First-principles data

Crystal & Symmetry & System & Theory & Remark & Result \\
\hline
TiMoC$_{2}$ & R$\bar{3}$m & (10$\bar{1}$0) surface plane, 4.4 Å thick layer & PW91 & - & N(E) within ~0.2 eV of E$_{F}$ 0.530 states/eV per atom \\
TiNbSi$_{4}$ & F222 & (110) surface plane, 6.2 Å thick layer & PBEsol & - & N(E) within ~0.2 eV of E$_{F}$ 0.656 states/eV per atom \\
rock-salt ZrN & - & (110) surface plane, 11.4 Å thick layer & rev-vdW-DF2 & - & N(E) within ~0.2 eV of E$_{F}$ 0.426 states/eV per atom \\
TaVN$_{2}$ & P$\bar{6}$m2 & (11$\bar{2}$0) surface plane, 5.7 Å thick layer & r2SCAN & - & N(E) within ~0.2 eV of E$_{F}$ 0.357 states/eV per atom; spin polarisation near the Fermi level -19.61 %; maximum site-projected spin moment 1.211 μB \\
RuPdZnPb & P4mm & (110) surface plane, 9.1 Å thick layer & r2SCAN+SOC & - & N(E) within ~0.2 eV of E$_{F}$ 0.491 states/eV per atom \\
NaAlSi & - & film with its surfaces parallel to the (100) planes, around 8 angstroms thick, outermost aluminum swapped out for tin & PBEsol & - & N(E) within ~0.2 eV of E$_{F}$ 0.158 states/eV per atom \\
FeB-type TiSi & - & (001) surface plane, 9.9 Å thick layer & r2SCAN & - & N(E) within ~0.2 eV of E$_{F}$ 0.767 states/eV per atom \\
Cs & Fm-3m & (110) surface, 10.7 Å film & PBE+D3(BJ) & - & N(E) within ~0.2 eV of E$_{F}$ 1.263 states/eV per atom \\
TaNiSi$_{2}$ & Pmn2$_{1}$ & (100) surface plane, 6.1 Å thick layer & r2SCAN & - & N(E) within ~0.2 eV of E$_{F}$ 0.523 states/eV per atom \\
ordered W$_{0.5}$Mo$_{0.5}$N & P3m1 & - & PBE & - & N(E) within ~0.2 eV of E$_{F}$ 0.638 states/eV per atom; Fermi-surface average of v$_{F}$ 3.764 10⁵ m/s \\
Pb & - & film with its surfaces parallel to the (0001) planes, around 15 angstroms thick, outermost lead swapped out for tin & LDA & - & N(E) within ~0.2 eV of E$_{F}$ 0.649 states/eV per atom \\
TaWN$_{2}$ & Pmc2$_{1}$ & (010) surface plane, 11.7 Å thick layer & PBE & - & N(E) within ~0.2 eV of E$_{F}$ 0.377 states/eV per atom \\
LaGa2 & P6/mmm & - & r2SCAN+D3(BJ) & - & N(E) within ~0.2 eV of E$_{F}$ 0.453 states/eV per atom; Fermi-surface average of v$_{F}$ 5.198 10⁵ m/s \\
VW$_{2}$Si$_{6}$ & Immm & - & PBE & - & N(E) within ~0.2 eV of E$_{F}$ 0.299 states/eV per atom \\
rock-salt YBi & - & - & r2SCAN & - & N(E) within ~0.2 eV of E$_{F}$ 0.118 states/eV per atom \\
ordered Ta$_{0.5}$Nb$_{0.5}$C & - & film with its surfaces parallel to the (110) planes, ~11 Å thick ({100} of the parent cubic lattice) & revPBE & - & N(E) within ~0.2 eV of E$_{F}$ 0.349 states/eV per atom \\
L10 NiPd & - & (110) surface plane, 5.7 Å thick layer & PBEsol & - & N(E) within ~0.2 eV of E$_{F}$ 1.747 states/eV per atom; spin polarisation near the Fermi level -65.92 %; maximum site-projected spin moment 0.892 μB \\
Nb2CN & R-3m & (10-10) surface, 3.6 Å film & PBEsol & - & N(E) within ~0.2 eV of E$_{F}$ 0.486 states/eV per atom \\
TaW$_{5}$ & P2/m & (100) surface plane, 10.9 Å thick layer & LDA & - & N(E) within ~0.2 eV of E$_{F}$ 0.780 states/eV per atom \\
AuCu & - & film with its surfaces parallel to the (110) planes, roughly 10 angstroms thick & PBEsol & doubtful & N(E) within ~0.2 eV of E$_{F}$ 0.302 states/eV per atom \\
Ga$_{3}$NSb$_{2}$ & I$\bar{4}$m2 & (100) surface plane, 7.8 Å thick layer & r2SCAN & - & N(E) within ~0.2 eV of E$_{F}$ 0.133 states/eV per atom \\
MnP & Pnma & (100) surface plane, 7.7 Å thick layer & WC & - & N(E) within ~0.2 eV of E$_{F}$ 0.837 states/eV per atom; spin polarisation near the Fermi level -8.91 %; maximum site-projected spin moment 2.100 μB \\
Mo & - & (110) surface plane, 13.4 Å thick layer & optB86b-vdW & - & N(E) within ~0.2 eV of E$_{F}$ 0.843 states/eV per atom \\
NiAl & P2$_{1}$3 & (001) surface plane, 11.6 Å thick layer & PBE & - & N(E) within ~0.2 eV of E$_{F}$ 0.341 states/eV per atom \\